Simulation summary

According to r²SCAN+rVV10 and r²SCAN, ordered In₀.₇₅Al₀.₂₅Sb (space group #121) has a mean optical dielectric constant of 13.28.

As measured, TiO2 (rutile, P42/mnm) has an electronic permittivity of 7.3 (square of refractive index) and a static permittivity of 96. According to DFT-r2SCAN, alpha-PbO2-type titanium dioxide has a mean optical dielectric constant of 6.70, an average static dielectric constant of 56.4, a mean polar phonon frequency of 95 meV and an average phonon energy of 49 meV.